{"formula": "TiZrPb₂O₆", "sg": "#160", "xc": "MACE-MPA-0+D3(BJ) (machine-learned potential)", "energy relative to the I4mm phase [meV atom⁻¹]": -1.04}